Calculated properties

SevenNet-0 (machine-learned potential) predicts that a neutral Al vacancy (next to 6 Al and 6 Cu) in η2-AlCu (C2/m) (30-atom cell, Cu-rich) has a formation energy of 0.35 eV.
PBEsol+U predicts that orthorhombic Ge1 Hf1 O8 Ti1 Zr1 (P222) has a volume per atom of 10.3 Å³ per atom.
rev-vdW-DF2 gives WMoSe2Te2 (Pm) a volume per atom of 23.4 Å³ per atom.
PBEsol predicts that a (001)-oriented monoclinic Lu1 O3 Sc1 surface (C2/m) (film 17.6 angstroms in thickness) has a γ_surf of 1.02 J/m².
PBE gives wurtzite beryllium oxide (P6₃mc) a theoretical band gap of 7.56 eV. Measurements on it find a band gap of 10.59 eV (ground-state structure, not zinc-blende; at Γ).
MACE-MPA-0 (machine-learned potential) gives a neutral nitrogen monovacancy (V(N)) in ε-tantalum nitride (P6̄2m) (Ta-rich environment, 36 atoms per supercell) a formation energy of 0.18 eV.
PBEsol gives triclinic Bi1 Ge11 Si12 (P1) a cell length a of 5.246 angstrom, a unit-cell edge length b of 7.630 angstrom and a cell parameter along the c axis of 14.74 angstrom.
RPBE gives a (111)-oriented fcc ruthenium surface (film 4.3 angstroms in thickness) an electron work function of 4.87 eV. In the lab, Ru (hexagonal close packed, P63/mmc) shows a work function of 4.71 eV.
PBEsol gives a freestanding sheet of S1 Se1 Si1 an electron affinity of 3.30 eV.
PBE predicts that a (112̄0)-oriented trigonal Al2 Ga1 Sb3 surface (P3m1) (film 4.4 angstroms in thickness) has a theoretical band gap of 1.29 eV.
PW91 gives rhombohedral Al1 As1 B1 Sb1 (R3m) a theoretical band gap of 0.70 eV.
SevenNet-0+D3(BJ) (machine-learned potential) gives an oxygen-on-nitrogen substitution (O(N)) (next to 3 Ge) in hexagonal Ge3 N8 Si3 (P6̄) (1 in every 16 substituted) a substitutional energy of -1.71 eV.